r2SCAN+rVV10 predicts that AgRb2PSe4 (space group P-1) has a V/N of 29.9 Å^3/atom. r2SCAN predicts that AlY2Ge (space group Amm2) has a V/N of 23.8 Å^3/atom. r2SCAN gives Na4Sc3CrSe8 (space group R-3m) a V/N of 22.4 Å^3/atom. r2SCAN gives Ag3BrF3 (space group C2/m) a V/N of 18.2 Å^3/atom. r2SCAN gives CoY4Se3 (space group P2/c) a V/N of 24.2 Å^3/atom. r2SCAN predicts that Ni6Ho3Si2 (space group Im-3m) has a V/N of 14.8 Å^3/atom. r2SCAN+rVV10 predicts that La6Si2PBr3 (space group C2/m) has a V/N of 29.7 Å^3/atom. r2SCAN+rVV10 gives C10H17NO3S (space group P-1) a V/N of 8.3 Å^3/atom.